First-principles data

DFT-r2SCAN run on V2Mo13 in #2 finished: electronic DOS at the Fermi energy = 0.47 per eV per atom